Computed values

formula, system, functional, remark, "Et − Ev (-2/-3), 4H-SiC [eV]"
a Si vacancy near the interface of SiO2 on 4H-SiC(11-20), "2.3 Å into the 4H-SiC from interface 1, at a site bonded to 4 C", HISS, one site in one model; the same calculation in HSE06 missed its lab check, 3.61